First-principles data

| crystal | space group | theory | result |
|---|---|---|---|
| K2AuAs | Cmcm | r2SCAN+rVV10 | electron effective mass along the c axis 0.14 m0; electron effective mass along the a axis 0.66 m0; electron effective mass along b 0.87 m0 |
| Cs3CdMn2Cl9 | P-3m1, trigonal | r2SCAN+U+rVV10 | Cd-site Vzz -0.151 ×10²¹ V/m²; Cd-site field-gradient asymmetry parameter 0.00; Mn-site Vzz 0.053 ×10²¹ V/m²; Mn-site field-gradient asymmetry parameter 0.00; abs(CQ) for Mn 0.422 MHz; maximum manganese nuclear quadrupole resonance (NQR) frequency 0.127 MHz |